## alpha-quartz silicon dioxide, substitutional P on the O site, in its lowest form at each charge
DD-r²SCAN results
remark: the supercell may bias an open shell's anisotropy; not checked against measurements
minimum principal component of the elastic dipole tensor for q = 0 (positive = expansive): 2.0 eV
intermediate eigenvalue of the elastic dipole tensor in charge state 0 (positive for lattice expansion): 3.9 eV
maximum eigenvalue of the elastic dipole tensor P_ij for q = 0 (positive = expansive): 11.7 eV